{"formula": "Y-Ag compound Y₅Ag", "sg": "P4/mmm", "case": "(110) slab, 5.0 Å film", "xc": "MS-PBEl", "remark": "doubtful: it includes the strain energy of another functional's geometry", "E_surf [J m-2]": 0.88}
{"formula": "MgHgPbSiP₄", "sg": "I4̄", "xc": "PET-OMAD-S+D3(BJ) (machine-learned potential)", "volume [Å³/atom]": 22.7}
{"formula": "W-Mo compound W₄Mo₃", "sg": "R3m", "case": "(112̄0) slab, 4.4 Å film", "xc": "DFT (r2SCAN)", "average DOS within approximately ±0.2 eV of the Fermi level [states/eV per atom]": 0.916}
{"formula": "Cu₂In₂S₃Te", "sg": "C2", "case": "Cd-on-Cu substitution (Cd_Cu), 1 in 8", "xc": "mBEEF", "remark": "doubtful: it includes the strain energy of another functional's geometry", "substitution energy E_sub [eV]": 0.42}
{"formula": "Sr-Ca-Pt-Au compound SrCaPtAu", "sg": "F4̄3m", "case": "(110) slab, 7.6 Å film", "xc": "DFT (PBEsol)", "remark": "doubtful", "average DOS within approximately ±0.2 eV of the Fermi level [states/eV per atom]": 0.404}
{"formula": "InAl4PAs4", "sg": "Cm", "case": "(010) surface, 8.1 Å film", "xc": "LAK", "calculated smallest direct gap [eV]": 1.965}
{"formula": "Zr-V-Ir compound Zr₂V₃Ir", "sg": "R3̄m", "xc": "DFT (r2SCAN)", "average DOS within approximately ±0.4 eV of the Fermi level [states/eV per atom]": 0.775, "polycrystalline shear modulus in the Voigt-Reuss-Hill approximation [GPa]": 75.25, "Young's modulus E in the Hill approximation [GPa]": 199.1, "elastic modulus C11 [GPa]": 270.6, "elastic modulus C12 [GPa]": 127.3, "elastic modulus C13 [GPa]": 147.8}
{"formula": "Fe11Si5", "sg": "Pm-3m", "case": "Ir substituting for Si (site 3 of 3), 1 in 10", "xc": "DFT (r2SCAN)", "average DOS within approximately ±0.4 eV of the Fermi level [states/eV per atom]": 0.648, "DOS spin polarization near EF [%]": -39.32, "net magnetic moment of the simulation cell (spin only) [μB]": 51.28, "maximum site-projected spin moment [μB]": 2.828}